| Crystal | Case | Method | Remark | Mean ICOHP of the intact back bonds to Mo, O before the modification (surface Mo bonded to 1 F of the added atoms) [eV] | Mean ICOHP of the intact back bonds to Mo, O after the modification (surface Mo bonded to 1 F of the added atoms) [eV] |
|---|---|---|---|---|---|
| Mo(110)-(2×1)-O (0.5 ML, threefold hollow sites) after adsorption of 21.5 F atoms/nm² | 1.12 nm² supercell | r²SCAN+rVV10 | a rebuilt layer, which a real surface needn't reach; from a provisional projection | -2.37 | -2.29 |